When monoclinic HZO(001) [ferroelectric hafnia (100)] with a cubic AuZn(100) overlayer is calculated with r²SCAN+rVV10, the shortest nearest-neighbor distance across the interface is 2.01 angstrom and the interface dipole Δ is 0.39 eV. We ran r²SCAN+rVV10 with HSE06 band edges on Fm-3m CdF2(110) on I41/a BaMoO4(001) and found that its valence band offset of CdF₂ with respect to BaMoO₄ is -1.81 eV and its conduction band offset of CdF₂ with respect to BaMoO₄ is -2.11 eV. When a cubic zinc sulfide (110)/marcasite-type osmium diantimonide (110) stack is calculated with r²SCAN+rVV10 with HSE06 band edges, the valence band offset of ZnS with respect to OsSb₂ is -1.17 eV and the conduction band offset of ZnS with respect to OsSb₂ is 1.35 eV. We ran r²SCAN with HSE06 band edges on LaPd3 on AlP(001) (remark: this method failed its lab check) and found that its Ec − EF at the interface is 0.70 eV and its EF − Ev at the interface is 1.56 eV. We ran r²SCAN+rVV10 with HSE06 band edges on a cubic aluminum arsenide (110)/hexagonal molybdenum diselenide (0001) stack and found that its valence band offset of AlAs with respect to MoSe₂ is -0.41 eV and its conduction band offset of AlAs with respect to MoSe₂ is 0.17 eV. When SbI3 on BiOBr is calculated with r²SCAN+rVV10 with HSE06 band edges (remark: this method failed a lab check: barrier for holes), the valence band offset of BiOBr with respect to SbI₃ is -1.487 eV. When Pnma CaZrO3(001) on I-42d CuInSe2(110) is calculated with r²SCAN+rVV10, the separation work is 1.06 J m⁻², the shortest nearest-neighbor distance across the interface is 1.95 angstrom and the interface dipole Δ is -1.10 eV. When the rhodium dioxide/AlGaN₂(0001̄) interface is calculated with DFT-r2SCAN, the interfacial energy γ is -2.92 J m⁻².